DFT results

[rev-vdW-DF2] the reaction Mo(CH2CHCH2)Cp(CO)2* → Mo(CH2CHCH2)Cp(CO)* + CO* on Mo(321) (remark: this method missed its lab check): apparent activation barrier, referenced to the gas-phase reactant = -5.19 eV